Calculated properties

α-cristobalite SiO2(101) with 4.9 single silanols per nm², band of the O-H stretch of weakly hydrogen-bonded OH bonded to Si (the lower in wavenumber of 2 such; 3 modes per cell) at the reacting site before the step O-SiMe3* + AlCl3 → O-AlCl2* + SiMe3Cl (earlier: SiMe3(NMe2) binds at O-H and loses NMe2 as HNMe2), 1.6 nm² cell; PBEsol (remark: such values missed their lab check in r2SCAN+rVV10); mean harmonic wavenumber weighted by IR intensity: 3489 cm⁻¹
HfO2 (amorphous, surface OH: 6.7 nm⁻²), band of the bend of OH bonded to two Hf (the highest in wavenumber of 7 such; one mode per cell) at the reacting site after the step O-HfCl3* + H2O → O-HfCl2(OH)* + HCl (earlier: HfCl4 binds at O-H and loses Cl as HCl), 1.2 nm² per periodic cell; r2SCAN+rVV10 (remark: such values missed their lab check in r2SCAN+rVV10; one small patch, and a learned potential made the glass; the product may have lower forms); ν̃_harm: 1299 cm⁻¹; ω_harm (D in place of H): 940 cm⁻¹
amorphous Si3N4 with 4.3 NH2 and 4.3 NH per nm², band of the bend of NH bonded to two Si (mixed with the rock of CH3 bonded to N; antisymmetric Si-N stretch of NH bonded to two Si; one mode per cell) at the reacting site after the step N-H* + Hf(NMe2)4 → N-Hf(NMe2)3* + HNMe2, 1.2 nm² cell; rev-vdW-DF2 (remark: such values missed their lab check in r2SCAN+rVV10; one small patch, and a learned potential made the glass; the product may have lower forms); ν̃_harm: 1064 cm⁻¹